crystal & case & method & remark & result \\
\hline
anatase-phase TiO₂ in which tin replaces 1 of the titanium atoms in 8 formula units & epitaxial (001) film, +2% in-plane biaxial strain, P2 symmetry & r²SCAN+rVV10 & not checked against measurements & average bond length d_av of Ti 1.962 Å; d_min of Ti bonds 1.920 Å; effective number of neighbours coordinating titanium 6; largest titanium shift from the ideal position 0.09 Å; average bond length d_av of Sn 2.046 Å; d_min of Sn bonds 2.041 Å \\
electron-attachment-induced fragmentation of vapor-phase MoO₂HCl into Mo(O)HCl⁻ and neutral O & - & r²SCAN-D4//ωB97X-D3(BJ) & not checked against measurements & minimum energy thermochemically required for the reaction at 0 K 5.02 eV \\
a-InGaZnO₄ & O atom (neighbours Ga at 1.93 Å (which has 3 O), In at 2.18 Å (6 O), In at 2.18 Å (5 O), In at 2.23 Å (4 O); 2.77 Å from the defect) at an O vacancy holding one H (charge 0; as H on metal; the missing O was bonded to 2 In and 1 Ga; nearest metals Ga at 2.1 Å, Ga at 2.3 Å, In at 2.5 Å, In at 2.7 Å and In at 3.4 Å) & HSE06 on r²SCAN geometries & not checked against measurements; a learned potential made the glass; it may ionize in a larger cell; this form is never the stable one in HSE06 & isotropic ¹⁷O hyperfine constant a_iso -92.0 MHz; smallest-magnitude principal value of the ¹⁷O hyperfine tensor -85.0 MHz; intermediate-magnitude principal value of the ¹⁷O hyperfine tensor -85.0 MHz; ¹⁷O hyperfine principal value (largest in magnitude) -106 MHz \\
bare AlN(10-10) & C atom (bonded to 3 H and N; C-N 1.50 Å; one of 4 alike) of intact adsorbed SiH(NMe2)3, coverage 1.08 per nm² & r²SCAN+rVV10 & at best metastable, as a reacted form is lower & shortest C-H bond distance 1.09 Å; maximum bond distance r_max(C–H) 1.10 Å; vertical distance above the highest heavy atom of the adsorbate-free surface 2.4 Å \\
Cu at the Σ7 (0001) twist grain boundary in hcp Ru & substituting on the most open Ru site, one solute atom per 1.33 nm² & DFT (r2SCAN) & this method missed its lab check & solute segregation energy, referenced to a substitutional site in bulk Ru (negative values favour segregation) -0.58 eV \\
H/Si(111) (H-capped everywhere but the reacting site) & gain peak (mostly the symmetric P-H stretch of PH2 bonded to Si) in the infrared difference spectrum (after less before, reacting groups only, field normal to the surface, 20 cm-1 line width) of the step PH3(g) → PH2* + H* (at two neighbouring top atoms (bare Si and bare Si)), lateral cell size 1.2 nm² & r²SCAN+rVV10 & not checked against measurements; this method's intensities are noisy on Si and Ge, and weak ones by twofold or more; the product may have lower forms & gain in integrated IR intensity per cell, taken as that of one line of matching height 2.3 km/mol \\
(Mg, Nb)-codoped t-ZrO₂ (P42/nmc) with dopants on 3.12% and 6.25% of cation sites, respectively & cell and ions relaxed to zero stress, single Zr₂₉Nb₂MgO₆₄ SQS cell & r²SCAN+rVV10 & not checked against measurements & smallest of the three pseudocubic lattice parameters 5.072 Å; b_pc (a_pc ≤ b_pc ≤ c_pc) 5.072 Å; largest of the three pseudocubic cell lengths 5.201 Å \\
gaseous NtBu & name: tert-butylnitrene & PBE0-D3(BJ)//ωB97X-D3(BJ) & not checked against measurements & first vertical ionization energy 10.05 eV; first adiabatic ionization energy (cation relaxes to a rearranged structure) 5.92 eV; vertical EA 0.02 eV; vertical detachment energy of the anion 0.26 eV \\